Q: What does HSE06 give for the ordered CdS0.75Te0.25 (010) surface in Cm (d_slab = 6.4 Å)?
A: The calculated E_g is 2.71 eV.

Q: What does HSE06 give for a Nb-for-As substitution (Nb_As) in Ag3AsS4 (silver thioarsenate) in Pmn21 (site fraction 1/4)?
A: The a-axis length is 7.935 angstrom, the b-axis lattice constant is 6.998 angstrom, the unit cell dimension c is 6.701 angstrom, the average of the 4 shortest interatomic distances from the doping site is 2.282 angstrom and the relative change in volume per atom is 0.829 %.

Q: What does HSE06 give for a neutral In antisite on the P site (In_P) in InGaPSb in I212121 (32-atom supercell, referenced to the pure elements) (remark: doubtful: it includes the strain energy of another functional's geometry)?
A: The E_form is 2.20 eV.

Task: estimate the HSE06+D3(BJ) result for the LaCO (010) surface in C2/m (d_slab = 4.0 Å).
Answer: calculated E_g 4.71 eV

Q: What does r²SCAN give for a Cu-for-Al substitution (Cu_Al) in Ni5Al2Ge in C2/m (site fraction 1/8)?
A: The a-axis length is 5.184 angstrom, the b-axis lattice constant is 5.183 angstrom, the unit cell dimension c is 7.243 angstrom, the average of the 12 shortest interatomic distances from the doping site is 2.516 angstrom and the relative change in volume per atom is -0.614 %.

Task: estimate the r²SCAN result for the Zr2AuAg (100) surface in I4/mmm (d_slab = 8.5 Å).
Answer: calculated E_g 0.00 eV

Task: estimate the HSE06 result for the (101) surface of Ir8Pt in I4/mmm (10.4 Å film).
Answer: calculated E_g 0.00 eV

Task: estimate the PBEsol result for HfPtNiZn in I-4m2.
Answer: elastic tensor component C13 168.8 GPa, elastic tensor component C33 269.9 GPa, elastic tensor component C44 79.35 GPa and ν (Hill average) 0.382

Task: estimate the PBEsol+D3(BJ) result for the MgCd2Se3 (010) surface in Imm2 (d_slab = 12.8 Å).
Answer: ionization potential 6.01 eV

Q: What does HSE06 give for a vanadium-for-Mo substitution in MoCoGa in F-43m (site fraction 1/8)?
A: The calculated widest band gap in the vicinity of the Fermi level is 0.225 eV and the calculated occupied-unoccupied gap is 0.000 eV.

Q: What does r2SCAN+D3(BJ) give for TiPt3SSe7 in Cm?
A: The a-axis length is 23.36 angstrom, the b-axis lattice constant is 3.651 angstrom and the unit cell dimension c is 6.242 angstrom.

Task: estimate the r²SCAN result for the (100) surface of InGa2As2Sb in I-4m2 (8.4 Å film).
Answer: surface formation energy 0.58 J m⁻²

Task: estimate the LDA result for a Bi-for-Ge substitution (Bi_Ge) in Sc4Ge2O in I4/mmm (site fraction 1/10) (remark: doubtful: it includes the strain energy of another functional's geometry).
Answer: energy of substitution 0.37 eV

Task: estimate the r²SCAN result for the (001) surface of BaTeO4 (barium tellurate) in P21/c (d_slab = 6.8 Å).
Answer: calculated E_g 3.18 eV

Task: estimate the rev-vdW-DF2 result for Ga substituting for Cr in Cu2CrSe4 in P-42m (1 in 4).
Answer: energy of substitution 1.60 eV

Q: What does revTPSS give for PtCuAl6 in P4/mmm?
A: The density of states within about 0.4 eV of the Fermi energy is 0.356 states/eV per atom.